DFT results

ZnAl4As4Se (#160) by DFT-HSE06 → lattice thermal conductivity along a at 300 K by the Boltzmann equation in HSE06 27.55 W/(m K), lattice thermal conductivity along b at 300 K by the Boltzmann equation in HSE06 27.55 W/(m K), lattice thermal conductivity along c at 300 K by the Boltzmann equation in HSE06 14.91 W/(m K), free path beyond which half of the heat is carried at 300 K by the Boltzmann equation in HSE06 111.8 nm, mean lattice thermal conductivity with one isotope of each element at 300 K by the Boltzmann equation in HSE06 23.80 W/(m K), share of the heat-carrying phonons' scattering that is by four-phonon collisions at 300 K by the Boltzmann equation in HSE06 11.1 %
zirconium monogermanide (ZrGe) (#62) by r2SCAN+rVV10 → width of the hyperbolic range of photon energy 0.00 eV, chroma C* 3, lightness L* 74, redness a* 2, yellowness b* 3, least plasma energy over polarisations 2.43 eV
strontium orthostannate (Sr2SnO4) (#138) by Boltzmann equation in r2SCAN → share of the lattice thermal conductivity that is tunnelling between modes at 300 K by the Boltzmann equation in r2SCAN 23.53 %, ratio of the best direction's lattice thermal conductivity to the worst's at 300 K by the Boltzmann equation in r2SCAN 1.63, lattice thermal conductivity in r2SCAN at 300 K in the worst direction 1.68 W/(m K), mean width of the phonons, as a share of their frequency, at 300 K by the Boltzmann equation in r2SCAN 4.36 %, mean lattice thermal conductivity at 300 K by the Boltzmann equation in r2SCAN 2.39 W/(m K)
Rh3Pb2S2 (C2/m) by r2SCAN+rVV10 → spin polarisation of the current, negative for the minority spin 0.00 %, root-mean-square Fermi velocity 3.11 10⁵ m/s, lowest plasma frequency of any direction 1.76 eV, resistivity times mean free path 33.6 10⁻¹⁶ Ω m², resistivity times mean free path, along the best axis 25.3 10⁻¹⁶ Ω m², resistivity times mean free path, along the worst axis 53.2 10⁻¹⁶ Ω m²